Calculated properties

DFT-LDA gives TbCo2Ge2 in I4/mmm a density of 9.45 g/cm³ and a density of states at the Fermi level of 0.60 per eV per atom.
DFT (r2SCAN) predicts that orthorhombic Cl4Li2Mg in Cmmm has a density of 2.19 g/cm³, a decomposition energy (negative if stable) of -1 meV/atom and a cohesion energy of 3.55 eV atom⁻¹.
DFT (r2SCAN) gives trigonal As2Ni3Se2 in P-3m1 a density of 7.01 g/cm³, a decomposition energy (negative if stable) of 9 meV/atom, a cohesion energy of 3.86 eV atom⁻¹ and a density of states at the Fermi level of 0.41 per eV per atom.
DFT (r2SCAN) predicts that ReRh2Ir in I4/mmm has a density of 17.32 g/cm³, a cohesion energy of 6.44 eV atom⁻¹ and a density of states at the Fermi level of 1.248 per eV per atom.
DFT (r2SCAN) gives hexagonal B10Be2HTa6 in P-62m (no spin) a density of 11.83 g/cm³, a cohesion energy of 6.89 eV atom⁻¹ and a density of states at the Fermi level of 0.222 per eV per atom.
DFT (r2SCAN) gives delafossite CuEuO2 a density of 6.28 g/cm³, a decomposition energy (negative if stable) of -5 meV/atom, a cohesion energy of 5.11 eV atom⁻¹ and a density of states at the Fermi level of 0.29 per eV per atom.
r²SCAN+rVV10 gives α-lithium boron nitride a density of 1.80 g/cm³, a decomposition energy (negative if stable) of -201 meV/atom and a cohesion energy of 4.44 eV atom⁻¹. As measured, Li3BN2 (α, tetragonal, P42212) has a density of 1.75 g/cm³ (experimental density).
r²SCAN+rVV10 predicts that CsRh2Sb2 in I4/mmm has a density of 7.07 g/cm³, a decomposition energy (negative if stable) of -52 meV/atom, a cohesion energy of 4.17 eV atom⁻¹ and a density of states at the Fermi level of 0.29 per eV per atom.
DFT (r2SCAN) predicts that CaCu5-type Cu5La has a density of 8.13 g/cm³, a decomposition energy (negative if stable) of -13 meV/atom, a cohesion energy of 4.04 eV atom⁻¹ and a density of states at the Fermi level of 0.61 per eV per atom.
DFT (PBE) predicts that tetragonal Sn3Th5 in I4/mcm has a density of 10.27 g/cm³, a decomposition energy (negative if stable) of 62 meV/atom, a cohesion energy of 5.55 eV atom⁻¹ and a density of states at the Fermi level of 1.37 per eV per atom.
vdW-DF-cx predicts that monoclinic FO2SeTl in P21/m has a density of 5.67 g/cm³ and a decomposition energy (negative if stable) of -3 meV/atom.
r²SCAN+rVV10 predicts that orthorhombic Cl2GaNa in Cmcm has a density of 2.97 g/cm³, a decomposition energy (negative if stable) of 121 meV/atom and a cohesion energy of 3.14 eV atom⁻¹.
r²SCAN+U gives trigonal Co3CsO6 in P-31m a density of 4.65 g/cm³ and a decomposition energy (negative if stable) of -7 meV/atom.
DFT (r2SCAN) predicts that cubic B6Ni23 in Fm-3m has a density of 8.52 g/cm³, a decomposition energy (negative if stable) of 28 meV/atom, a cohesion energy of 5.12 eV atom⁻¹ and a density of states at the Fermi level of 0.73 per eV per atom.
DFT (r2SCAN) predicts that Na3VO4 in R3c has a density of 2.75 g/cm³, a decomposition energy (negative if stable) of 27 meV/atom and a cohesion energy of 4.72 eV atom⁻¹. Measurements on Na3VO4 (cubic) find a density of 2.722 g/cm³.
DFT-LDA predicts that monoclinic Ir2W in P21/m has a density of 22.14 g/cm³ and a density of states at the Fermi level of 0.42 per eV per atom.
DFT (r2SCAN) predicts that trigonal AlGeHSr in P3m1 has a density of 4.02 g/cm³, a decomposition energy (negative if stable) of -60 meV/atom and a cohesion energy of 3.51 eV atom⁻¹.
DFT (r2SCAN) predicts that orthorhombic zinc sulfide in Pnma has a density of 3.81 g/cm³, a decomposition energy (negative if stable) of 117 meV/atom and a cohesion energy of 3.08 eV atom⁻¹. In the lab, ZnS (phase not stated) shows a density of 4.08 g/cm³ (CVD) and a cohesive energy of 615.51 kJ/mol, or 3.1897 eV per atom (atomisation enthalpy at 298 K).
r²SCAN+rVV10 predicts that vacancy-ordered double perovskite rubidium hexachlorotellurate in Fm-3m has a density of 3.25 g/cm³, a decomposition energy (negative if stable) of -87 meV/atom and a cohesion energy of 2.90 eV atom⁻¹. When it is measured, the density is 3.15 g/cm³ (K2PtCl6 type, 298 K, pycnometry).
DFT (r2SCAN) predicts that Ho3Ir3Ga8 in Immm has a density of 10.91 g/cm³, a decomposition energy (negative if stable) of 60 meV/atom and a density of states at the Fermi level of 0.43 per eV per atom.
r²SCAN+U predicts that rhombohedral CrCs3MnO8 in R3m has a density of 4.09 g/cm³ and a decomposition energy (negative if stable) of 33 meV/atom.
r²SCAN+rVV10 predicts that tetragonal LaLiTe2 in I41/amd has a density of 5.18 g/cm³, a decomposition energy (negative if stable) of 49 meV/atom and a cohesion energy of 4.27 eV atom⁻¹.
DFT (r2SCAN) gives chalcopyrite zinc silicon arsenide a density of 4.71 g/cm³, a decomposition energy (negative if stable) of -106 meV/atom and a cohesion energy of 3.25 eV atom⁻¹. Experiment gives ZnSiAs2 (I-42d) a density of 4.7 g/cm³ (chalcopyrite).
r²SCAN+D4 gives tetragonal BiO3Y in P4/nmm a density of 7.35 g/cm³.
DFT (r2SCAN) predicts that tetragonal Nb4SiSn2V in I4/mcm has a density of 8.11 g/cm³, a decomposition energy (negative if stable) of -8 meV/atom, a cohesion energy of 5.60 eV atom⁻¹ and a density of states at the Fermi level of 0.38 per eV per atom.
DFT (r2SCAN) predicts that trigonal ordered Ge0.75Si0.25O2 in P3221 has a density of 3.89 g/cm³, a decomposition energy (negative if stable) of 51 meV/atom and a cohesion energy of 5.32 eV atom⁻¹.
r²SCAN+rVV10 predicts that rhombohedral CaGe2P2 in R-3m has a density of 4.02 g/cm³, a decomposition energy (negative if stable) of 87 meV/atom, a cohesion energy of 3.99 eV atom⁻¹ and a density of states at the Fermi level of 0.07 per eV per atom.
DFT (r2SCAN) predicts that tetragonal Ga2GeRe in P42nm has a density of 9.08 g/cm³, a decomposition energy (negative if stable) of 14 meV/atom and a cohesion energy of 4.37 eV atom⁻¹.
DFT (r2SCAN) gives orthorhombic NbPRu in Pnma a density of 8.84 g/cm³, a decomposition energy (negative if stable) of -153 meV/atom, a cohesion energy of 6.29 eV atom⁻¹ and a density of states at the Fermi level of 0.22 per eV per atom.
DFT (r2SCAN) gives cubic Be2IrPt in Fm-3m a density of 15.33 g/cm³, a decomposition energy (negative if stable) of -14 meV/atom, a cohesion energy of 5.84 eV atom⁻¹ and a density of states at the Fermi level of 0.18 per eV per atom.
r²SCAN+rVV10 gives orthorhombic AsGePt in Pbca a density of 10.66 g/cm³, a decomposition energy (negative if stable) of -5 meV/atom and a cohesion energy of 4.89 eV atom⁻¹.
DFT (r2SCAN) predicts that hexagonal AcCuGe in P63/mmc has a density of 8.38 g/cm³, a decomposition energy (negative if stable) of -60 meV/atom, a cohesion energy of 4.44 eV atom⁻¹ and a density of states at the Fermi level of 0.19 per eV per atom.